Calculated properties

We ran r²SCAN+rVV10//rev-vdW-DF2 on (CH3)3CNH2 on Al-terminated Al3Ta(110) (remark: the same calculation in rev-vdW-DF2 missed its lab check on binding energies) and found that its free energy of adsorption with harmonic vibrational contributions at 200 °C and 10 Pa is 0.07 eV, its free energy of adsorption with harmonic vibrational contributions at 300 °C and 10 Pa is 0.34 eV and its free energy of adsorption with harmonic vibrational contributions at 400 °C and 10 Pa is 0.60 eV.
When MoO2F2 adsorbed on the Mo(111) surface is calculated with rev-vdW-DF2 (remark: this method missed its lab check on binding energies), the free energy of adsorption with harmonic vibrational contributions at 200 °C and 10 Pa is -4.05 eV, the free energy of adsorption with harmonic vibrational contributions at 300 °C and 10 Pa is -3.76 eV and the free energy of adsorption with harmonic vibrational contributions at 400 °C and 10 Pa is -3.47 eV.
When MoO2I adsorbed on Si-terminated tetragonal MoSi2(112) is calculated with rev-vdW-DF2 (remark: this method missed its lab check on binding energies; the surface itself rearranges), the free energy of adsorption with harmonic vibrational contributions at 200 °C and 10 Pa is -3.52 eV, the free energy of adsorption with harmonic vibrational contributions at 300 °C and 10 Pa is -3.21 eV and the free energy of adsorption with harmonic vibrational contributions at 400 °C and 10 Pa is -2.91 eV.
We ran rev-vdW-DF2 on SiBr3I(ads) on Si-terminated TiSi2(111), C54 phase (remark: this method missed its lab check on binding energies) and found that its free energy of adsorption with harmonic vibrational contributions at 200 °C and 10 Pa is 0.79 eV, its free energy of adsorption with harmonic vibrational contributions at 300 °C and 10 Pa is 1.05 eV and its free energy of adsorption with harmonic vibrational contributions at 400 °C and 10 Pa is 1.31 eV.
When Al(C2H5)3(ads) on Al3Sc(111) with Al/Sc termination is calculated with r²SCAN+rVV10//rev-vdW-DF2 (remark: the same calculation in rev-vdW-DF2 missed its lab check on binding energies), the free energy of adsorption with harmonic vibrational contributions at 200 °C and 10 Pa is -0.08 eV, the free energy of adsorption with harmonic vibrational contributions at 300 °C and 10 Pa is 0.21 eV and the free energy of adsorption with harmonic vibrational contributions at 400 °C and 10 Pa is 0.50 eV.
When the cyclic adsorbate cyclo[C(CH2CH3)CH2CH2CHCHCH] on a Ru(0001) slab is calculated with rev-vdW-DF2 (remark: this method missed its lab check on binding energies), the free energy of adsorption with harmonic vibrational contributions at 200 °C and 10 Pa is -1.17 eV, the free energy of adsorption with harmonic vibrational contributions at 300 °C and 10 Pa is -0.87 eV and the free energy of adsorption with harmonic vibrational contributions at 400 °C and 10 Pa is -0.58 eV.
When Al(dmap)Cl2 adsorbed on Al-terminated θ-CuAl2(001) (dmap: 1-dimethylamino-2-propoxide) is calculated with optB88-vdW//rev-vdW-DF2 (remark: the same calculation in rev-vdW-DF2 missed its lab check on binding energies), the free energy of adsorption with harmonic vibrational contributions at 200 °C and 10 Pa is -0.56 eV, the free energy of adsorption with harmonic vibrational contributions at 300 °C and 10 Pa is -0.28 eV and the free energy of adsorption with harmonic vibrational contributions at 400 °C and 10 Pa is 0.00 eV.
When AlI(ads) on RhAl(110) with Al/Rh termination is calculated with r²SCAN+rVV10//rev-vdW-DF2 (remark: the same calculation in rev-vdW-DF2 missed its lab check on binding energies), the free energy of adsorption with harmonic vibrational contributions at 200 °C and 10 Pa is -2.37 eV, the free energy of adsorption with harmonic vibrational contributions at 300 °C and 10 Pa is -2.13 eV and the free energy of adsorption with harmonic vibrational contributions at 400 °C and 10 Pa is -1.88 eV.
When SiCl2 adsorbed on Rh(111) is calculated with r²SCAN+rVV10//rev-vdW-DF2 (remark: the same calculation in rev-vdW-DF2 missed its lab check on binding energies; the slab's lower magnetic state isn't used), the free energy of adsorption with harmonic vibrational contributions at 200 °C and 10 Pa is -2.70 eV, the free energy of adsorption with harmonic vibrational contributions at 300 °C and 10 Pa is -2.44 eV and the free energy of adsorption with harmonic vibrational contributions at 400 °C and 10 Pa is -2.19 eV.
We ran rev-vdW-DF2 on CH3CH2CH2CH3 on Si-terminated CoSi2(111) (remark: this method missed its lab check on binding energies) and found that its free energy of adsorption with harmonic vibrational contributions at 200 °C and 10 Pa is 0.77 eV, its free energy of adsorption with harmonic vibrational contributions at 300 °C and 10 Pa is 0.99 eV and its free energy of adsorption with harmonic vibrational contributions at 400 °C and 10 Pa is 1.21 eV.
When C2H6 on the silicon-terminated PtSi(011) surface, Miller index referred to axes b < a < c is calculated with r²SCAN+rVV10//rev-vdW-DF2 (remark: the same calculation in rev-vdW-DF2 missed its lab check on binding energies), the free energy of adsorption with harmonic vibrational contributions at 200 °C and 10 Pa is 0.68 eV, the free energy of adsorption with harmonic vibrational contributions at 300 °C and 10 Pa is 0.87 eV and the free energy of adsorption with harmonic vibrational contributions at 400 °C and 10 Pa is 1.05 eV.
When SiI3OH adsorbed on Si-terminated Mo5Si3(110) is calculated with optB88-vdW//rev-vdW-DF2 (remark: the same calculation in rev-vdW-DF2 missed its lab check on binding energies), the free energy of adsorption with harmonic vibrational contributions at 200 °C and 10 Pa is 0.36 eV, the free energy of adsorption with harmonic vibrational contributions at 300 °C and 10 Pa is 0.65 eV and the free energy of adsorption with harmonic vibrational contributions at 400 °C and 10 Pa is 0.93 eV.
When CH3NCHC(CH2)OH adsorption on Ni-terminated δ-Ni2Si(100), axes ordered b < a < c is calculated with RPBE//rev-vdW-DF2 (remark: the same calculation in rev-vdW-DF2 missed its lab check on binding energies), the free energy of adsorption with harmonic vibrational contributions at 200 °C and 10 Pa is 0.62 eV, the free energy of adsorption with harmonic vibrational contributions at 300 °C and 10 Pa is 0.91 eV and the free energy of adsorption with harmonic vibrational contributions at 400 °C and 10 Pa is 1.19 eV.
When SiF3CH3 adsorbed on Ir(111) is calculated with rev-vdW-DF2 (remark: this method missed its lab check on binding energies), the free energy of adsorption with harmonic vibrational contributions at 200 °C and 10 Pa is 0.83 eV, the free energy of adsorption with harmonic vibrational contributions at 300 °C and 10 Pa is 1.05 eV and the free energy of adsorption with harmonic vibrational contributions at 400 °C and 10 Pa is 1.26 eV.
When CH3CCH adsorbed on the Ni(111) surface is calculated with rev-vdW-DF2 (remark: this method missed its lab check on binding energies), the free energy of adsorption with harmonic vibrational contributions at 200 °C and 10 Pa is -1.43 eV, the free energy of adsorption with harmonic vibrational contributions at 300 °C and 10 Pa is -1.17 eV and the free energy of adsorption with harmonic vibrational contributions at 400 °C and 10 Pa is -0.91 eV.
We ran rev-vdW-DF2 on W(CH3)6 adsorbed on the Si-terminated (112) surface of tetragonal WSi2 (remark: this method missed its lab check on binding energies) and found that its free energy of adsorption with harmonic vibrational contributions at 200 °C and 10 Pa is 0.67 eV, its free energy of adsorption with harmonic vibrational contributions at 300 °C and 10 Pa is 0.92 eV and its free energy of adsorption with harmonic vibrational contributions at 400 °C and 10 Pa is 1.17 eV.